| formula | symmetry | functional | magnitude of the HSE06 bandgap deformation potential a_V [eV] |
|---|---|---|---|
| orthorhombic K5NaO2Br2 | Amm2 | derived from HSE06 under pressure (with r2SCAN+rVV10's cells and pressures) | 2.12 |
| Rb2AgInCl6 double perovskite | - | derived from HSE06 under pressure (with r2SCAN+rVV10's cells and pressures) | 1.24 |
| hexagonal KNaSe2 | P6_3/mmc | derived from HSE06 under pressure (with r2SCAN+rVV10's cells and pressures) | 0.15 |